First-principles data

1. calcium–silver neutral-atom pair in isolation, lowest electronic state found, unrestricted calculation: scalar-relativistic r2SCAN net number of unpaired spins at a separation of 0.25 Å 1, net number of unpaired spins at a separation of 0.3 Å 1, net number of unpaired spins at a separation of 0.35 Å 1, net number of unpaired spins at a separation of 0.4 Å 1, net number of unpaired spins at a separation of 0.45 Å 1, net number of unpaired spins at a separation of 0.5 Å 3
2. hydrogen–cadmium neutral-atom pair in isolation, lowest electronic state found, unrestricted calculation: scalar-relativistic r2SCAN net number of unpaired spins at a separation of 0.25 Å 1, net number of unpaired spins at a separation of 0.3 Å 1, net number of unpaired spins at a separation of 0.35 Å 1, net number of unpaired spins at a separation of 0.4 Å 1, net number of unpaired spins at a separation of 0.45 Å 1, net number of unpaired spins at a separation of 0.5 Å 1
3. an isolated pair of neutral Fe and Pt atoms, lowest electronic state found, spin-unrestricted: scalar-relativistic r2SCAN (remark: spin-contaminated, so the true ground state's may differ) net number of unpaired spins at a separation of 0.6 Å 2
4. cobalt–selenium neutral-atom pair in isolation, lowest electronic state found, unrestricted calculation: scalar-relativistic r2SCAN net number of unpaired spins at a separation of 1.2 Å 3, net number of unpaired spins at a separation of 1.3 Å 1, net number of unpaired spins at a separation of 1.4 Å 3, net number of unpaired spins at a separation of 1.5 Å 3, net number of unpaired spins at a separation of 1.6 Å 3, net number of unpaired spins at a separation of 1.8 Å 3
5. gallium–cesium neutral-atom pair in isolation, lowest electronic state found, unrestricted calculation: scalar-relativistic r2SCAN net number of unpaired spins at a separation of 1.5 Å 2, net number of unpaired spins at a separation of 1.6 Å 2, net number of unpaired spins at a separation of 1.8 Å 2, net number of unpaired spins at a separation of 2 Å 2, net number of unpaired spins at a separation of 2.2 Å 2, net number of unpaired spins at a separation of 2.4 Å 2
6. iron–indium neutral-atom pair in isolation, lowest electronic state found, unrestricted calculation: scalar-relativistic r2SCAN net number of unpaired spins at a separation of 0.8 Å 1, net number of unpaired spins at a separation of 1 Å 5, net number of unpaired spins at a separation of 1.1 Å 5, net number of unpaired spins at a separation of 2 Å 3
7. cobalt–germanium neutral-atom pair in isolation, lowest electronic state found, unrestricted calculation: scalar-relativistic LDA (remark: unlike r2SCAN's) net number of unpaired spins at a separation of 1 Å 1
8. magnesium–bismuth neutral-atom pair in isolation, lowest electronic state found, unrestricted calculation: scalar-relativistic r2SCAN net number of unpaired spins at a separation of 0.6 Å 1, net number of unpaired spins at a separation of 0.7 Å 1, net number of unpaired spins at a separation of 0.8 Å 1, net number of unpaired spins at a separation of 0.9 Å 1, net number of unpaired spins at a separation of 1 Å 1, net number of unpaired spins at a separation of 1.1 Å 1
9. sodium–gallium neutral-atom pair in isolation, lowest electronic state found, unrestricted calculation: scalar-relativistic LDA (remark: unlike r2SCAN's) net number of unpaired spins at a separation of 0.7 Å 2, net number of unpaired spins at a separation of 2.6 Å 0.00
10. beryllium–neon neutral-atom pair in isolation, lowest electronic state found, unrestricted calculation: scalar-relativistic ωB97M-V (remark: unlike r2SCAN's) net number of unpaired spins at a separation of 0.2 Å 0.00, net number of unpaired spins at a separation of 0.25 Å 0.00, net number of unpaired spins at a separation of 0.3 Å 0.00, net number of unpaired spins at a separation of 0.35 Å 0.00
11. palladium–lead neutral-atom pair in isolation, lowest electronic state found, unrestricted calculation: scalar-relativistic ωB97M-V (remark: unlike r2SCAN's) net number of unpaired spins at a separation of 0.6 Å 2
12. neon–rubidium neutral-atom pair in isolation, lowest electronic state found, unrestricted calculation: scalar-relativistic r2SCAN net number of unpaired spins at a separation of 1.8 Å 1, net number of unpaired spins at a separation of 2 Å 1, net number of unpaired spins at a separation of 2.2 Å 1, net number of unpaired spins at a separation of 2.4 Å 1, net number of unpaired spins at a separation of 2.6 Å 1, net number of unpaired spins at a separation of 2.8 Å 1
13. silicon–nickel neutral-atom pair in isolation, lowest electronic state found, unrestricted calculation: scalar-relativistic Hartree-Fock (remark: unlike r2SCAN's) net number of unpaired spins at a separation of 1.6 Å 4, net number of unpaired spins at a separation of 1.8 Å 4
14. an isolated pair of neutral H and K atoms, lowest electronic state found, spin-unrestricted: scalar-relativistic r2SCAN net number of unpaired spins at a separation of 1.4 Å 0.00, net number of unpaired spins at a separation of 1.5 Å 0.00, net number of unpaired spins at a separation of 1.6 Å 0.00, net number of unpaired spins at a separation of 1.8 Å 0.00
15. an isolated pair of neutral Ir and Tl atoms, lowest electronic state found, spin-unrestricted: scalar-relativistic MP2 (remark: less sure, as one determinant describes the pair poorly; unlike r2SCAN's) net number of unpaired spins at a separation of 1.8 Å 0.00, net number of unpaired spins at a separation of 2.2 Å 0.00
16. selenium–gold neutral-atom pair in isolation, lowest electronic state found, unrestricted calculation: scalar-relativistic r2SCAN net number of unpaired spins at a separation of 0.9 Å 1, net number of unpaired spins at a separation of 1 Å 1, net number of unpaired spins at a separation of 1.1 Å 1, net number of unpaired spins at a separation of 1.2 Å 1, net number of unpaired spins at a separation of 1.3 Å 1, net number of unpaired spins at a separation of 1.4 Å 1
17. calcium–palladium neutral-atom pair in isolation, lowest electronic state found, unrestricted calculation: scalar-relativistic r2SCAN net number of unpaired spins at a separation of 0.8 Å 0.00, net number of unpaired spins at a separation of 0.9 Å 0.00, net number of unpaired spins at a separation of 1 Å 0.00, net number of unpaired spins at a separation of 1.1 Å 0.00, net number of unpaired spins at a separation of 1.2 Å 0.00, net number of unpaired spins at a separation of 1.3 Å 0.00
18. an isolated pair of neutral B and Zn atoms, lowest electronic state found, spin-unrestricted: scalar-relativistic CCSD(T) (remark: unlike r2SCAN's) net number of unpaired spins at a separation of 1.6 Å 1
19. an isolated pair of neutral He and Mn atoms, lowest electronic state found, spin-unrestricted: scalar-relativistic r2SCAN (remark: spin-contaminated, so the true ground state's may differ) net number of unpaired spins at a separation of 1.1 Å 3
20. krypton–rubidium neutral-atom pair in isolation, lowest electronic state found, unrestricted calculation: scalar-relativistic r2SCAN net number of unpaired spins at a separation of 0.3 Å 1, net number of unpaired spins at a separation of 0.35 Å 1, net number of unpaired spins at a separation of 0.4 Å 1, net number of unpaired spins at a separation of 0.45 Å 1, net number of unpaired spins at a separation of 0.5 Å 1, net number of unpaired spins at a separation of 0.6 Å 1
21. silicon–manganese neutral-atom pair in isolation, lowest electronic state found, unrestricted calculation: scalar-relativistic r2SCAN net number of unpaired spins at a separation of 0.45 Å 1, net number of unpaired spins at a separation of 0.5 Å 1, net number of unpaired spins at a separation of 0.6 Å 1, net number of unpaired spins at a separation of 0.7 Å 1, net number of unpaired spins at a separation of 0.8 Å 1, net number of unpaired spins at a separation of 0.9 Å 1
22. tin–lanthanum neutral-atom pair in isolation, lowest electronic state found, unrestricted calculation: scalar-relativistic MP2 (remark: unlike r2SCAN's) net number of unpaired spins at a separation of 0.6 Å 3
23. aluminum–bismuth neutral-atom pair in isolation, lowest electronic state found, unrestricted calculation: scalar-relativistic r2SCAN net number of unpaired spins at a separation of 2 Å 0.00, net number of unpaired spins at a separation of 2.2 Å 2, net number of unpaired spins at a separation of 2.4 Å 2
24. potassium–bromine neutral-atom pair in isolation, lowest electronic state found, unrestricted calculation: scalar-relativistic Hartree-Fock (remark: unlike r2SCAN's) net number of unpaired spins at a separation of 1.5 Å 2